First-principles data

[PBE] orthorhombic AuAg₉In₂ [Cmmm]: mean density of states in a window of roughly ±0.4 eV centred on E_F = 0.297 states/eV per atom
[PBE] orthorhombic Nb₅Ga₁₃ [Cmmm], uniaxially strained by -3% along [001], zero transverse strain: mean density of states in a window of roughly ±0.4 eV centred on E_F = 0.263 states/eV per atom, E(ε) − E(0) = 10.65 meV/atom, stress along the uniaxial loading direction (positive for tension) = -7.131 GPa
[PBEsol] MnFe2Ni9 [Cmmm], at 9 GPa: mean density of states in a window of roughly ±0.4 eV centred on E_F = 0.831 states/eV per atom, spin polarisation near the Fermi level = -29.14 %, largest single-site spin moment (m_max) = 3.142 μB
[r²SCAN] monoclinic Li₃AuB₄C₄ [P2/m]: mean density of states in a window of roughly ±0.4 eV centred on E_F = 0.061 states/eV per atom
[PBE] cubic CsCr₂O₆ [Fd3̄m]: mean density of states in a window of roughly ±0.4 eV centred on E_F = 0.442 states/eV per atom, spin polarisation near the Fermi level = 72.23 %, largest single-site spin moment (m_max) = 0.571 μB
[AM05] cubic CuNi₂O₄ [Fd3̄m] (remark: doubtful): mean density of states in a window of roughly ±0.4 eV centred on E_F = 0.580 states/eV per atom
[PBE] hexagonal Hf₆AlSiC₄ [P6̄m2]: mean density of states in a window of roughly ±0.4 eV centred on E_F = 0.264 states/eV per atom
[PBEsol] monoclinic HfPtS₂Te₂ [Cm]: mean density of states in a window of roughly ±0.4 eV centred on E_F = 0.263 states/eV per atom
[r²SCAN] orthorhombic HfTiNb₂O₈ [C222] (remark: doubtful): mean density of states in a window of roughly ±0.4 eV centred on E_F = 0.326 states/eV per atom, spin polarisation near the Fermi level = 47.68 %
[RPBE] hexagonal BaScIr₆Si₄ [P6/mmm] (remark: doubtful): mean density of states in a window of roughly ±0.4 eV centred on E_F = 0.335 states/eV per atom
[r²SCAN] monoclinic Si₈C₅Ge₃ [Pm]: mean density of states in a window of roughly ±0.4 eV centred on E_F = 0.171 states/eV per atom
[PBE] trigonal Au₂CuGe₃ [P3̄m1]: mean density of states in a window of roughly ±0.4 eV centred on E_F = 0.365 states/eV per atom
[LDA] trigonal CoAl₂ [P3̄m1], alternating spin-up and spin-down (0001) planes: mean density of states in a window of roughly ±0.4 eV centred on E_F = 0.665 states/eV per atom, largest single-site spin moment (m_max) = 0.000 μB, energy difference ΔE relative to the calculation started from ferromagnetic (FM) order = 1.15 meV per Co atom
[LDA] hexagonal Ti₃C₂Si [P6₃/mmc]: mean density of states in a window of roughly ±0.4 eV centred on E_F = 0.315 states/eV per atom
[PBEsol] monoclinic CrTiCN [Cm]: mean density of states in a window of roughly ±0.4 eV centred on E_F = 0.400 states/eV per atom, largest single-site spin moment (m_max) = 1.719 μB
[PBEsol] tetragonal TaZr₂NbO₈ [P4̄m2], 2.5 GPa (remark: doubtful): mean density of states in a window of roughly ±0.4 eV centred on E_F = 0.523 states/eV per atom
[PBE] C3Hf3N8 [Imm2]: mean density of states in a window of roughly ±0.4 eV centred on E_F = 0.123 states/eV per atom
[TPSS] triclinic WMoS₃O [P1] (remark: doubtful: the cells may differ in a second way, such as a distortion that only some of them made, so their differences needn't come from the stated change): mean density of states in a window of roughly ±0.4 eV centred on E_F = 0.329 states/eV per atom
[r²SCAN] orthorhombic HfCoNiSi₂ [Cccm]: mean density of states in a window of roughly ±0.4 eV centred on E_F = 0.536 states/eV per atom
[PBE] TiTaNbC3 [P3m1]: mean density of states in a window of roughly ±0.4 eV centred on E_F = 0.316 states/eV per atom
[r²SCAN] TiIr3O8 [P2/m], +3% uniaxial strain along [001]: mean density of states in a window of roughly ±0.4 eV centred on E_F = 0.395 states/eV per atom
[r²SCAN] face-centered cubic Ni, spin polarisation off (remark: doubtful): mean density of states in a window of roughly ±0.4 eV centred on E_F = 2.052 states/eV per atom
[PBEsol] W2MoS6O3 [Cmmm], at 2 GPa: mean density of states in a window of roughly ±0.4 eV centred on E_F = 0.302 states/eV per atom
[PW91] hexagonal V₄InC₃ [P6₃/mmc], (0001)-plane biaxial strain: +4.5%: mean density of states in a window of roughly ±0.4 eV centred on E_F = 0.705 states/eV per atom
[r²SCAN] Ga5AlN4P2 [P3m1], -4.5% biaxial strain in the (0001) plane: mean density of states in a window of roughly ±0.4 eV centred on E_F = 0.098 states/eV per atom
[rev-vdW-DF2] orthorhombic NbW₃Se₈ [Pmm2] (remark: doubtful): mean density of states in a window of roughly ±0.4 eV centred on E_F = 0.270 states/eV per atom
[r²SCAN] Nb₄AlC₃ MAX phase, (112̄0)-plane biaxial strain: -0.75%: mean density of states in a window of roughly ±0.4 eV centred on E_F = 0.288 states/eV per atom, E(ε) − E(0) = 2.235 meV/atom, average in-plane normal stress (+ tensile, − compressive) = -3.542 GPa
[PBE] LaRh3 [R-3m], at 6 GPa: mean density of states in a window of roughly ±0.4 eV centred on E_F = 0.903 states/eV per atom
[LDA] orthorhombic HfTi₃Si₈ [Amm2]: mean density of states in a window of roughly ±0.4 eV centred on E_F = 0.280 states/eV per atom
[r2SCAN+D3(BJ)] monoclinic NbW₃Te₈ [Pm]: mean density of states in a window of roughly ±0.4 eV centred on E_F = 0.315 states/eV per atom
[PBEsol] monoclinic Ni₅Ge₃ [C2/c], ε_biax = -3% in the (100) plane, all other strains zero: mean density of states in a window of roughly ±0.4 eV centred on E_F = 0.497 states/eV per atom, E(ε) − E(0) = 31.62 meV/atom, average in-plane normal stress (+ tensile, − compressive) = -14.77 GPa
[r²SCAN] orthorhombic Ru₅NiGe₃Si₃ [Imm2], uniaxially strained by +0.8% along [010]: mean density of states in a window of roughly ±0.4 eV centred on E_F = 0.398 states/eV per atom, E(ε) − E(0) = 0.405 meV/atom, stress along the uniaxial loading direction (positive for tension) = 1.390 GPa